Al₇BN₈ (P3m1)
functional: DFT-LDA
remark: doubtful: it includes the strain energy of another functional's geometry
formation energy referenced to the P63mc phases of AlN and BN: 107.1 meV/atom

Al₂BN₃ (Cmc2₁)
functional: DFT-LDA
remark: doubtful: it includes the strain energy of another functional's geometry
formation energy referenced to the P63mc phases of AlN and BN: 149.9 meV/atom

AlB₂N₃ (Cmc2₁)
functional: r²SCAN
remark: doubtful: it includes the strain energy of another functional's geometry
formation energy referenced to the P63mc phases of AlN and BN: 168.4 meV/atom